DFT results

monoclinic Nb2 Ti5 (space group C2/c, no. 15) / r2SCAN / shortest distance between two atoms 2.762 Å
GeS2 (space group Fdd2), Cd substituting for Ge (site 1 of 2), 1 in 12 / PBEsol / substitution energy 1.26 eV
cubic Al1 Co1 Ru1 Ti1(110) slab (space group F4̄3m, no. 216), 8.3 Å thick film / r2SCAN+rVV10 / work function 4.58 eV
hexagonal Ga3 La1 Ru2 (space group P6/mmm, no. 191), neutral lanthanum vacancy, 36-atom host supercell / PBEsol / density of states within about 0.4 eV of the Fermi level 0.775 states/eV per atom
orthorhombic Cs1 K1 Sn1 Zn1 (space group Amm2, no. 38), neutral cesium vacancy, 32-atom host supercell / HSE06 / computed widest gap near the Fermi level 0.475 eV / net spin moment of the cell 1 μB / largest spin moment on one atom 0.123 μB
orthorhombic Al2 La3 Sn2(100) slab (space group Immm, no. 71), 8.8 Å thick film / r2SCAN / density of states within about 0.2 eV of the Fermi level 0.856 states/eV per atom
L12 PtCu₃, palladium atom occupying a platinum lattice site, 1 in every 8 substituted / r2SCAN / density of states within about 0.4 eV of the Fermi level 0.456 states/eV per atom
monoclinic Al1 Fr1 Po2(100) slab (space group C2/c, no. 15), 11.2 Å thick film / HSE06 / computed smallest direct gap 1.948 eV
monoclinic Cd4 S3 Se1 Te2 Zn2 (space group Cm, no. 8) / PBEsol / volume 26.4 Å³ per atom
monoclinic In1 Na5 S4 (space group P2₁/m, no. 11), zinc atom occupying an indium lattice site, 1 in every 4 substituted / PBEsol (remark: doubtful: the moment doesn't fit the electron count, so bands are partly filled on this k-mesh) / net spin moment of the cell 0.750 μB / largest spin moment on one atom 0.163 μB
Sr2ZrTiO6 (space group I4/m) / MACE-MPA-0 (machine-learned potential) / volume 13.3 Å³ per atom
monoclinic Pd1 Te5 (space group P2/m, no. 10) / r2SCAN+SOC (remark: doubtful: it includes the strain energy of another functional's geometry) / formation energy -0.13 eV per atom
Ca1 Mg1 Y1 Zn1, (110) thin film, approx. thickness 10 Å, Li instead of the outermost Ca / r2SCAN / density of states within about 0.2 eV of the Fermi level 0.718 states/eV per atom
Ag2SnBiTe4 (space group P2/m), W substituting for Bi, 1 in 4 / OFR2 (remark: doubtful: it includes the strain energy of another functional's geometry) / substitution energy 2.14 eV
orthorhombic Al4 In1 Sr2 Zn3 (space group C222, no. 21) / BEEF-vdW / density of states within about 0.4 eV of the Fermi level 0.330 states/eV per atom
rhombohedral Al1 In2 O6 V1 (space group R3, no. 146) / HSE06 (remark: doubtful) / computed widest gap near the Fermi level 2.363 eV